DFT results

According to DFT-PBEsol, the neutral point defect C_i in Ir5CrMo2 in #38 (32-atom host supercell) has a density of electronic states g(E) within roughly 0.4 eV on either side of the Fermi level of 0.673 states/eV per atom. According to DFT-r2SCAN, Pd4Au5 in Immm has a ΔEf of -0.1 eV per atom. At the DFT-HSE06 level, Cu2SrBaO3 in #2 shows a theoretical VBM–CBM gap of 3.4 eV. According to r2SCAN+SOC, the (100) surface of AlPt2ScCa in #119 (6.2 Å slab) has a density of electronic states g(E) within roughly 0.2 eV on either side of the Fermi level of 0.510 states/eV per atom. At the DFT-PBEsol level, the point defect Ir_Ni in In3Ni2 in #164 (1/12 substitution) shows a density of electronic states g(E) within roughly 0.4 eV on either side of the Fermi level of 0.355 states/eV per atom. According to EV93, the point defect Zn_Ag (8-fold site) in CuAg3La4 in #123 (1/12 substitution) has a density of electronic states g(E) within roughly 0.4 eV on either side of the Fermi level of 1.097 states/eV per atom. According to DFT (LDA), Al3Ga4Ba in #123 has a density of electronic states g(E) within roughly 0.4 eV on either side of the Fermi level of 0.293 states/eV per atom. At the vdW-DF2 level, the (100) surface of NiCo2Rh in #139 (3.6 Å slab) shows a WF of 5.1 eV. At the DFT-PBEsol level, the (101) surface of AlCr in #129 (10.6 Å slab) shows a density of electronic states g(E) within roughly 0.2 eV on either side of the Fermi level of 0.670 states/eV per atom. At the DFT-r2SCAN level, CuAgGa4As2Te4 in C222 shows a GH of 27.31 GPa, an isotropic Young's modulus in the Voigt–Reuss–Hill (VRH) scheme of 70.66 GPa, an E_mix (ref. CuGa2AsTe2 and AgGa2AsTe2, both I-4m2) of 7.144 meV per atom, a polycrystalline Poisson's ratio ν (Hill average) of 0.294, a polycrystalline P-wave velocity of 4.037 km s⁻¹ and a S-wave velocity of the polycrystalline material of 2.182 km s⁻¹. At the DFT-HSE06 level, RuPdP in F-43m (remark: doubtful: it includes the strain energy of another functional's geometry) shows a ΔEf of -0.6 eV per atom. At the DFT (LDA) level, the point defect Mo_Co in NiCoSi in #62 (dopant: Mo, 25%) shows a density of electronic states g(E) within roughly 0.4 eV on either side of the Fermi level of 0.964 states/eV per atom, a spin polarization near EF of -13.95 %, a net μ_spin per cell of 1.418 μB and a largest single-site spin moment (m_max) of 0.547 μB.